Simulation summary

crystal & space group & system & functional & result \\
\hline
Sb2SSeTe & R3m & +1.5% biaxial strain in the (0001) plane & rVV10 & E(ε) − E(0) 3.163 meV per atom; half-trace of the in-plane stress tensor (compression negative) 1.155 GPa \\
trigonal ordered Mg0.25Zn0.75O & P3m1, trigonal & -1.5% biaxial strain in the (10-10) plane & SevenNet-0+D3(BJ) (machine-learned potential) & E(ε) − E(0) 2.847 meV per atom; half-trace of the in-plane stress tensor (compression negative) -2.500 GPa \\
orthorhombic ordered Ga0.75Al0.25As & Pmm2, orthorhombic & +3% uniaxial strain along [100], other dimensions held & GFN1-xTB (tight binding) & E(ε) − E(0) 5.782 meV per atom; uniaxial normal stress (compression negative) 2.647 GPa \\
InBP2 & P-4m2 & +3% biaxial strain in the (001) plane, other dimensions held & LAK & E(ε) − E(0) 19.48 meV per atom; half-trace of the in-plane stress tensor (compression negative) 5.576 GPa \\
monoclinic PtPdNi2Si4 & Pm, monoclinic & -1% biaxial strain in the (010) plane & SevenNet-0 (machine-learned potential) & E(ε) − E(0) 0.726 meV per atom; half-trace of the in-plane stress tensor (compression negative) -0.850 GPa \\
trigonal magnesium tin nitride (MgSnN2) & P3m1, trigonal & +0.8% biaxial strain in the (11-20) plane & DFT-PBE & E(ε) − E(0) 1.110 meV per atom; half-trace of the in-plane stress tensor (compression negative) 1.675 GPa \\
In2TeSe & - & sheet, +1% uniaxial strain in its plane, at right angles to a shortest lattice vector & DFT-r2SCAN & E(ε) − E(0) 0.572 meV per atom; uniaxial stress as force per unit width (positive for tension) 0.478 N/m \\
rhombohedral ordered Cd0.5Hg0.5S0.5Te0.5 & R3m, rhombohedral & +3% biaxial strain in the (0001) plane, other dimensions held & PET-OMAD-S (machine-learned potential) & E(ε) − E(0) 16.17 meV per atom; half-trace of the in-plane stress tensor (compression negative) 2.700 GPa \\